SCAN predicts that LaPb<sub>3</sub> [No. 221] has a DOS near E<sub>F</sub> (about ±0.2 eV) of 0.622 states/eV per atom.